Simulation summary

Calculations on Na substituting for Li in LiAlO2 in P41212 (1 in 8) with r2SCAN+D3(BJ) (remark: doubtful: it includes the strain energy of another functional's geometry) yield a substitution energy of 0.9 eV.
With PBE+D3(BJ), we obtain for a N-on-S substitution (next to 3 Ta) in WTaS<sub>2</sub>Se<sub>2</sub> in P3m1 (1 out of 8) a substitution energy of 1.2 eV.
Calculations on a Pb-on-Al substitution in cubic AlP (1 out of 16) with PBEsol yield a substitution energy of 2.5 eV.
Calculations on S substituting for Br in La3GaBr3 in Pm-3m (1 in 12) with LDA (remark: doubtful: it includes the strain energy of another functional's geometry) yield a substitution energy of -0.7 eV.
Calculations on B substituting for Si (site 3 of 3) in Ge7Si3 in Cm (1 in 9) with PBEsol (remark: doubtful) yield a substitution energy of 0.8 eV.
Calculations on a Zn-on-Ga substitution (next to 1 As and 3 Sb) in Ga<sub>2</sub>InSbAs<sub>2</sub> in P3m1 (1 out of 8) with LDA (remark: doubtful) yield a substitution energy of 0.4 eV.
With MACE-MPA-0 (machine-learned potential), we obtain for a Cl-on-S substitution (next to 3 Mo) in VMoS<sub>4</sub> in P-6m2 (1 out of 16) (remark: doubtful: it includes the strain energy of another functional's geometry) a substitution energy of 0.8 eV.
Calculations on Cd substituting for Ga in InGaZnO4 in R3m (1 in 4) with r2SCAN yield a substitution energy of 4.1 eV.
With PBEsol, we obtain for a Si-on-N substitution (site 5 of 6) in Al<sub>5</sub>ScN<sub>6</sub> in Cm (1 out of 18) (remark: doubtful) a substitution energy of 6.8 eV.
With PBE, we obtain for a Cl-on-C substitution in Nb<sub>2</sub>CN in P-6m2 (1 out of 12) (remark: doubtful: it includes the strain energy of another functional's geometry) a substitution energy of 0.6 eV.
With PET-MAD-S 1.6+D3(BJ) (machine-learned potential), we obtain for a Bi-on-Te substitution in ordered GaTe<sub>0.5</sub>Se<sub>0.5</sub> in R3m (ε<sub>biaxial</sub> = -1%, strain plane (0001) in the ordered-cell basis, doping level 1/7) a substitution energy of 1.4 eV.
With r2SCAN+D3(BJ), we obtain for a Br-on-Se substitution (site 1 of 2) in ordered ZnSe<sub>0.5</sub>Te<sub>0.5</sub> in P2 (1 out of 6) a substitution energy of 0.9 eV.
With PBEsol, we obtain for V substituting for Mo in MoP2 in P63/mmc (1 in 8) (remark: doubtful: it includes the strain energy of another functional's geometry) a substitution energy of 0.1 eV.
With r2SCAN, we obtain for a Ge-on-Si substitution in B20 CoSi in P2<sub>1</sub>3 (1 out of 16) a substitution energy of 1.1 eV.
With SevenNet-l3i5 (machine-learned potential), we obtain for a Mn-on-Cu substitution in Al<sub>4</sub>CuRh in I422 (1 out of 4) a substitution energy of 0.2 eV.
With PBEsol, we obtain for a C-on-N substitution (next to 2 Al and 4 Ga) in GaAl<sub>2</sub>N<sub>3</sub> in I4/mmm (1 out of 15) a substitution energy of 3.9 eV.
With LDA, we obtain for a Si-on-N substitution in YN in P6<sub>3</sub>/mmc (1 out of 24) (remark: doubtful: it includes the strain energy of another functional's geometry) a substitution energy of 6.3 eV.
With PBE, we obtain for an In-on-Al substitution in Heusler AlMn<sub>2</sub>V in Fm-3m (1 out of 8) (remark: doubtful) a substitution energy of 1.9 eV.
Calculations on an I-on-Se substitution (6-fold site) in ScSbSe<sub>2</sub>Te in R3m (1 out of 14) with LDA (remark: doubtful: it includes the strain energy of another functional's geometry) yield a substitution energy of 0.6 eV.
Calculations on an Ag-on-Cu substitution (site 2 of 2) in Sn<sub>2</sub>Cu<sub>3</sub>Ni<sub>3</sub> in Pmm2 (1 out of 12) with PET-OMat-S (machine-learned potential) yield a substitution energy of 0.4 eV.
With PBE, we obtain for a Fe-on-Ga substitution (site 3 of 3) in ordered In<sub>0.25</sub>Ga<sub>0.75</sub>N in P3m1 (1 out of 12) (remark: doubtful: it includes the strain energy of another functional's geometry) a substitution energy of 1.8 eV.
Calculations on a Bi-on-Se substitution (site 3 of 3) in ordered Sn<sub>0.5</sub>Ge<sub>0.5</sub>S<sub>0.5</sub>Se<sub>1.5</sub> in P3m1 (1 out of 12) with r2SCAN+D3(BJ) yield a substitution energy of 0.5 eV.
With PET-OMat-S (machine-learned potential), we obtain for a Si-on-Al substitution (site 1 of 4) in ordered AlP<sub>0.25</sub>As<sub>0.75</sub> in R3m (in-plane biaxial strain of +3%, (0001) orientation (pseudocubic {111}), 1-in-16 substitution) a substitution energy of 1.6 eV.
With PET-OMat-S (machine-learned potential), we obtain for Ag substituting for Cd in Cd2Al5 in I4/mmm (1 in 10) a substitution energy of -0.3 eV.